Calculated properties

Compound  Symmetry  System  Theory  Remark  Result
the gas-phase dissociative ionization e⁻ + FeOCl → FeO⁺ + Cl + 2 e⁻  -  -  PBE0-D3(BJ)//ωB97X-D3(BJ)  not checked against measurements; a ground state's spin is unsure  thermochemical threshold energy at 0 K 12.62 eV
HfMo₂  P6₃/mmc  r2SCAN structure  PBEsol  -  product ρλ of resistivity and mean free path (constant mean free path, along a) 13.8 ×10⁻¹⁶ Ω m²; product ρλ of resistivity and mean free path (constant mean free path, along c) 16.9 ×10⁻¹⁶ Ω m²; product ρλ of resistivity and mean free path (constant mean free path, from the conductivity's mean over directions) 14.7 ×10⁻¹⁶ Ω m²
unsupported (100) nanosheet comprising 6 cationic layers of antipolar Pbca-Hf₀.₅Zr₀.₅O₂  -  indexed on a 10.0 × 5.2 × 5.1 Å cell, Hf and Zr in alternate planes, at +3% biaxial strain, bare  one-shot HSE06 on r2SCAN+rVV10 orbitals and geometries  not checked against measurements  surface energy (mean of both faces, relative to the equally strained crystal) 1.65 J/m²; energy relative to the bulk monoclinic (P21/c) phase without strain 620.1 meV per cation; energy of the equally strained crystal that it was cut from relative to the bulk monoclinic (P21/c) phase without strain 138.5 meV per cation
α-hafnium diantimonide  -  r2SCAN structure, axes c < a < b  r2SCAN + SOC + Boltzmann transport with a constant relaxation time  the same calculation in r2SCAN missed its lab check on Hall coefficients for a constant mean free path; the mean Hall coefficient's sign depends on the scattering that is assumed; so anisotropic that a polycrystal's value can lie far from the mean  ordinary weak-field Hall coefficient at 295 K (negative if electron-like) (field along a) -16.8 ×10⁻¹⁰ m³/C; ordinary weak-field Hall coefficient at 295 K (negative if electron-like) (field along b) -37.2 ×10⁻¹⁰ m³/C; ordinary weak-field Hall coefficient at 295 K (negative if electron-like) (field along c) -80.5 ×10⁻¹⁰ m³/C; ordinary weak-field Hall coefficient at 295 K (negative if electron-like) (averaged over directions) -44.8 ×10⁻¹⁰ m³/C
[In(S₂O₃)(H₂O)₅]⁺ cation in water  -  octahedral, singlet, ligand bound by 1 S; ligand, in any protonation state: thiosulfate  B3LYP-D4/C-PCM with no outer waters  -  O-H bond length of the most positive H 0.974 Å; zero-point energy 368.0 kJ/mol; coordination number of In 6
a-Si₃N₄ with an areal density of 4.3 per nm² for NH₂ and 4.3 per nm² for NH  -  reaction [C4H7O2]* + MoCl5 → Cl* + [C4H7O2]MoCl4 at a full inhibitor layer of butanoic acid (bound by nPrCOOH + NH2* → C4H7O2* + NH3; 4.3 per nm²), less one molecule per cell,, 1.16 nm² cell, gas at 10 Pa  transition-state theory on rev-vdW-DF2//r2SCAN+rVV10  not checked against measurements; an unconfirmed saddle; its edge-sharing tetrahedra may be unusually reactive; one patch of a glass that a learned potential made; the separated products may be too high; the slab has a lower form; with estimated vibrations  log10 of the net rate per site in s⁻¹, ignoring competing reactions (250 °C) -14.8; log10 of the net rate per site in s⁻¹, ignoring competing reactions (400 °C) -12.0; log10 of the net rate per site in s⁻¹, ignoring competing reactions (550 °C) -10.1
gas-phase reaction RhI3 + NH3 → RhI2(NH2) + HI  -  -  transition-state theory on r2SCAN-D4//PBE0-D3(BJ)  not checked against measurements; the saddle lies below the separated products; a ground state's spin is unsure; the barrier from the reactants' complex may be much higher  log10 of the rate per molecule in s⁻¹ under 100 Pa of the co-reactant (200 °C) -3.7; log10 of the rate per molecule in s⁻¹ under 100 Pa of the co-reactant (300 °C) -2.5; log10 of the rate per molecule in s⁻¹ under 100 Pa of the co-reactant (400 °C) -1.6
one additional Cu atom in an amorphous SiO₂ network carrying one OH group per six Si atoms  -  charge +2, mean over cells' lowest sites  r²SCAN  the glass is a bond-switching model  Bader charge of Cu 1.32 e; net spin moment 1 μB
polar orthorhombic (Pca21) Hf0.5Zr0.5O2 with Ca on 3.12% of the cation sites and compensating vacancies on 1.56% of the O sites  -  clamped to the polar phase's (111) plane at +2% biaxial strain, in its own lowest orientation, one quasi-random Zr16Hf15CaO63 cell  r2SCAN+rVV10  -  volume per cation site 34.43 Å³; mean in-plane stress (positive if tensile) 6.4 GPa
tetragonal strontium titanate  -  Ti vacancy defect, charge -1, spin 1/2, about C1 symmetry, nucleus: Ti with 6 O at 1.78 to 2.39 Å, 3.39 Å from the atom with the most spin  DD-PBE0 on HSE06 geometries  this charge is never the stable one; the state is in doubt; some of the distortion may be the host's own  isotropic ⁴⁷Ti hyperfine coupling a -0.32 MHz; axial ⁴⁷Ti hyperfine coupling b (A∥ = a + 2b) -0.91 MHz; quadrupole coupling eQVzz/h of ⁴⁷Ti 40.9 MHz; net spin on the atom (in its Voronoi cell) 0.005 electrons
copper dialuminide (CuAl₂)  I4/mcm  freestanding 1.7-nm-thick (100)-oriented thin film, 17 atomic layers, both faces Al-terminated and cut 1.09 Å above the next Al layer, 300 K, current along [001], by projection on atomic spheres  r²SCAN  -  share of the ballistic conductance (layer 7 from the top, Al) 4.4 %; share of the ballistic conductance (layer 8 from the top, Al) 4.1 %; share of the ballistic conductance (layer 9 from the top, Cu) 10.8 %
aluminum nitride (AlN)  -  Al vacancy defect, in its lowest form at each charge  DD-r2SCAN  not checked against measurements  transition level above valence band (-1/-2) 2.95 eV; pressure coefficient of the transition level's height above the valence band (-1/-2) 10 meV/GPa; pressure coefficient of the transition level's depth below the conduction band (-1/-2) 34 meV/GPa